Computed values

DFT-r2SCAN predicts that Fe4Sb5O13 in P-1 (on the lattice of Fe4As5O13) has a mean nearest-neighbour distance of 1.952 Å and a mean distance between the antimony site and the 3 closest atoms of 1.971 Å.